DFT results

orthorhombic Sr$_{2}$GeS$_{4}$ [Pnma] / HSE06 / calculated smallest direct gap: 3.73 eV / calculated band gap in the presence of spin-orbit coupling: 3.73 eV